- As1 Ni3 (space group I-4, #82): DFT (r2SCAN) plasma frequency 2.44 eV, rms Fermi velocity 2.37 ×10⁵ m/s, resistivity times mean free path 20.4 ×10⁻¹⁶ Ω m², lowest plasma frequency 1.91 eV, highest plasma frequency 3.26 eV, resistivity times mean free path along best axis 11.7 ×10⁻¹⁶ Ω m²
- Al3 Ca2 Pt4 Sn1 (space group P-4m2, #115): DFT (r2SCAN) states at the Fermi level per eV per atom of its element (Ca 3d) 0.34, states at the Fermi level per eV per atom of its element (Pt 5d) 0.30, states at the Fermi level per eV per atom of its element (Al 3p) 0.39, states at the Fermi level per eV per atom of its element (Sn 5s) 0.037, states at the Fermi level per eV per atom of its element (Sn 5p) 0.58
- F11 Hf2 Na1 Zn1 (space group C2/m, #12): DFT (r2SCAN) energy above hull 0.0 meV/atom, cohesive energy 5.32 eV/atom, density 5.17 g/cm³, formation energy with spin-orbit coupling -3.658 eV/atom
- Bi1 Cs1 (space group P2₁/c, #14): r2SCAN+rVV10 formation energy -0.54 eV per atom
- Ni1 P2 Zr2 (space group P6₃/mmc, #194): DFT (r2SCAN) bulk modulus 168 GPa
- ordered In₄.₅Ga₀.₅Bi (space group P4/mmm, #123): DFT (r2SCAN) mean Bader charge (In) 0.08 e, mean Bader charge (Ga) -0.10 e, mean Bader charge (Bi) -0.30 e
- C16H20O3S (space group Cc): r2SCAN+rVV10 hole mass (along a) 1.9 m_e
- Cl3 Cu1 Na1 (space group P-1, #2): r2SCAN+U+rVV10 mean Bader basin volume (Na) 9.2 Å³, mean Bader basin volume (Cu) 11.3 Å³, mean Bader basin volume (Cl) 30.1 Å³
- C2 Hf4 S1 Sb1 (space group P-6m2, #187): DFT (r2SCAN) mean Bader basin volume (Hf) 12.8 Å³, mean Bader basin volume (C) 14.6 Å³, mean Bader basin volume (Sb) 27.4 Å³, mean Bader basin volume (S) 20.8 Å³
- Au2 Ca3 Zn4 (space group C2/m, #12): DFT (r2SCAN) (remark: metallic, and in good metals electrons carry most of the heat) bulk over shear modulus 2.71, longitudinal sound speed 3.47 km/s, transverse sound speed 1.72 km/s, mean sound speed 1.94 km/s, Debye temperature 206 K, minimum lattice thermal conductivity 0.49 W/(m K)
- C₁₁H₁₆Cl₄ (space group P2₁, #4): r2SCAN+SOC r2SCAN gap with the coupling 3.72 eV
- SrFe2(SO3)4 (space group P2/m): r2SCAN+U gap slope with pressure 5.7 meV/GPa, calculated gap slope with log volume -0.29 eV, calculated least direct gap slope with log volume -0.50 eV, log moment slope with log volume 0.00, hydrostatic bulk modulus 51.8 GPa
- delta-TaN (space group Fm-3m): DFT (r2SCAN) states at the Fermi level per eV per atom of its element (Ta 5d) 0.58, states at the Fermi level per eV per atom of its element (N 2p) 0.11
- Au1 C1 Co1 La2 (space group P4/mmm, #123): DFT (r2SCAN) bulk modulus 93 GPa
- LaAgAl3 (space group I-4m2): DFT (r2SCAN) interband ε2 (0.5 eV) 27, interband ε2 (0.75 eV) 25, interband ε2 (1 eV) 26, interband ε2 (1.25 eV) 27, interband ε2 (1.5 eV) 28, interband ε2 (2 eV) 24
- RaY2CoO5 (space group Immm): hybrid DFT (HSE06) sizes of the largest moments within atomic spheres (Co) 2.48 μB
- Mn3 P2 Sr1 (space group C2/m, #12): DFT (r2SCAN) resistivity times mean free path along worst axis 563 ×10⁻¹⁶ Ω m²
- Bi2 Sr1 Zn2 (space group P-3m1, #164): r2SCAN+rVV10 sunlight absorbed by an opaque piece 57 %, daylight through a 10 nm film 24 %, width of hyperbolic range 0.00 eV, mean interband ε2 from 800 to 2500 nm 4.7
- Zr4NiGa (space group I422): DFT (r2SCAN) states at the Fermi level 1.13 per eV per atom
- Ba1 F7 Mg1 Ni1 (space group P2₁/c, #14): r2SCAN+U hole mass (along b) 4.2 m_e, hole mass (at 14° from a) 24 m_e
- Cr1 Ra1 S2 (space group P4/nmm, #129): r2SCAN+rVV10 formation energy -1.62 eV per atom
- Ga2 La1 Ru1 Zn1 (space group P4/mmm, #123): DFT (r2SCAN) permittivity at 633 nm (ε1) 8.7, permittivity at 633 nm (ε2) 13
- layered LiRhO2 (space group R-3m): DFT (r2SCAN) electron mass (in the ab plane) 1.1 m_e, electron mass (along c) 1.5 m_e
- Ba2 Np1 Se4 (space group Pbam, #55): r2SCAN+rVV10 hole mass (along c) 1.5 m_e, hole mass (along a) 1.9 m_e, hole mass (along b) 3.2 m_e
- Co1 Cu6 O8 (space group Fm-3m, #225): r2SCAN+U interband ε2 (0.5 eV) 9.7, interband ε2 (0.75 eV) 8.6, interband ε2 (1 eV) 4.2, interband ε2 (1.25 eV) 3.8, interband ε2 (1.5 eV) 3.8, interband ε2 (2 eV) 1.8
- Hf2 Ni4 Sb4 Zr1 (space group I-42m, #121): DFT (r2SCAN) bulk modulus 120 GPa
- Al1 Au4 La2 Si3 (space group P-4m2, #115): DFT (r2SCAN) states at the Fermi level 0.31 per eV per atom
- As1 Cs1 F4 (space group P2₁, #4): DFT (r2SCAN) electrons per atom (filled shells, F 2p) 5.6, band centre from the valence band top (filled shells, F 2p) -3.06 eV
- Co2 Ni1 W1 (space group I4/mmm, #139): DFT (r2SCAN) calculated band gap 0.00 eV
- Ca1 In1 Rh1 (space group P-62m, #189): DFT (r2SCAN) mean Bader basin volume (Ca) 13.7 Å³, mean Bader basin volume (Rh) 27.7 Å³, mean Bader basin volume (In) 23.3 Å³
- SrMnGa3 (space group Pm-3m): DFT (r2SCAN) nearest neighbours (Mn–Ga) 2.36 Å, nearest neighbours (Sr–Ga) 3.34 Å
- HfTiSe4 (space group P2/m): r2SCAN+rVV10 formation energy -1.41 eV per atom